Simulation summary

formula, symmetry, case, theory, remark, result
magnesium lanthanum chromium oxide (MgLa₂CrO₆), "R3̄, no. 148", (0001) plane strained biaxially by -0.8%, GGA-PBEsol, -, DOS near E_F (about ±0.2 eV) 0.517 states/eV per atom; degree of spin polarisation around E_F 100 %; maximum atom-resolved spin moment 1.853 μ_B; strain energy 1.672 meV/atom; average in-plane stress (tensile positive) -2.692 GPa
HfZr4CN4, R3m, +0.5% uniaxial strain along [1-100], r²SCAN, -, DOS near E_F (about ±0.2 eV) 0.303 states/eV per atom; strain energy 0.319 meV/atom; axial stress under uniaxial loading (tensile positive) 1.857 GPa
Ni2PtAl3, P3m1, +1% biaxial strain in the (10-10) plane, rVV10, -, DOS near E_F (about ±0.2 eV) 0.537 states/eV per atom; strain energy 1.787 meV/atom; average in-plane stress (tensile positive) 2.136 GPa
CsCl-type InPd, -, -, r²SCAN, -, DOS near E_F (about ±0.2 eV) 0.314 states/eV per atom; average Fermi velocity 11.03 10⁵ m/s
Hf2NbGa, Cmcm, on the lattice of Hf2NbAl, DFT-LDA, -, DOS near E_F (about ±0.2 eV) 0.862 states/eV per atom
intermetallic Mn₄Pt₂CuAg, "C222, no. 21", "+3% (001) biaxial strain, out-of-plane dimension fixed", HSE, -, DOS near E_F (about ±0.2 eV) 0.300 states/eV per atom; degree of spin polarisation around E_F -1.18 %; maximum atom-resolved spin moment 4.377 μ_B
BAl₃SbAs₃, "P3m1, no. 156", -, GGA-PBEsol, -, DOS near E_F (about ±0.2 eV) 0.120 states/eV per atom; G_Hill 34.67 GPa; polycrystalline Young's modulus (Hill) 89.43 GPa; C11 110.4 GPa; C12 48.57 GPa; C13 38.64 GPa
intermetallic La₃Cu, "Imm2, no. 44", -, TM, -, DOS near E_F (about ±0.2 eV) 1.157 states/eV per atom; average Fermi velocity 2.572 10⁵ m/s
RbLiAuBr4, Pmmm, -, GGA-PBEsol, -, DOS near E_F (about ±0.2 eV) 0.219 states/eV per atom
intermetallic NiCo₃Al₄, "P4/mmm, no. 123", -, MS-B86bl, -, DOS near E_F (about ±0.2 eV) 0.538 states/eV per atom
intermetallic TaRh, "R3̄m, no. 166", -, r²SCAN-L, -, DOS near E_F (about ±0.2 eV) 1.255 states/eV per atom; average Fermi velocity 4.350 10⁵ m/s
Y6FeAs2, P-62m, -, HSE12, -, DOS near E_F (about ±0.2 eV) 0.529 states/eV per atom; degree of spin polarisation around E_F -28.26 %; maximum atom-resolved spin moment 2.961 μ_B
intermetallic TaMoW₆, "Cmmm, no. 65", -, GGA-PBEsol, doubtful, DOS near E_F (about ±0.2 eV) 0.400 states/eV per atom
Ce₂N₂Cl₅, "Cmmm, no. 65", P = 3 GPa, optB88-vdW, "doubtful: the run may have ended in a false, metastable or unconverged electronic or spin state", DOS near E_F (about ±0.2 eV) 1.746 states/eV per atom
intermetallic LaCu, "P6₃/mmc, no. 194", -, GGA-PBEsol, -, DOS near E_F (about ±0.2 eV) 0.996 states/eV per atom; G_Hill 12.71 GPa; polycrystalline Young's modulus (Hill) 33.11 GPa; C11 69.43 GPa; C12 45.40 GPa; C13 20.25 GPa
iron tungsten silicide (Fe₅WSi₄), "P4/mmm, no. 123", -, HSE, -, DOS near E_F (about ±0.2 eV) 0.181 states/eV per atom; G_Hill 153.3 GPa; polycrystalline Young's modulus (Hill) 393.6 GPa; C11 588.8 GPa; C12 148.6 GPa; C13 179.6 GPa